crystal & symmetry & system & method & remark & result \\
\hline
HfMo$_{2}$N$_{3}$ & C2/m & ordered C2/m structure with 50% unlike-atom pairs & SCAN & doubtful: it includes the strain energy of another functional's geometry & total energy minus that of the C2/m configuration in which 33% of pairs are unlike -41.00 meV atom⁻¹ \\
GaAl$_{5}$P$_{3}$Sb$_{3}$ & Cm & - & LDA & without LO-TO splitting & highest-frequency Γ mode without LO–TO splitting 422 cm-1 \\
ScAlAs$_{2}$ & R3m & - & PBE & - & volume 26.1 Å³ per atom \\
InCu$_{3}$O$_{2}$ & Pmma & - & PBE & - & average DOS within approximately ±0.4 eV of the Fermi level 0.156 states/eV per atom \\
GeSi$_{3}$C$_{3}$Sn & Cm & +3% [100] uniaxial strain & PBEsol & - & E$_{strained}$ − E$_{unstrained}$ 9.536 meV atom⁻¹; axial stress under uniaxial loading (tensile positive) 7.325 GPa \\
fluorite-type Al$_{2}$Cu & - & - & EAM (force field) & without LO-TO splitting & highest-frequency Γ mode without LO–TO splitting 234 cm-1 \\
TaP & P6$_{3}$/mmc & - & PBEsol & - & average DOS within approximately ±0.2 eV of the Fermi level 0.345 states/eV per atom; ⟨v$_{F}$⟩ 3.702 10⁵ m/s \\
CsAgF2 & P4/mmm & - & PBEsol & - & volume 20.7 Å³ per atom \\